Computed values

According to GGA-PBE, RuBC in P-6m2, no. 187 has a ΔH_f of 0.5 eV/atom.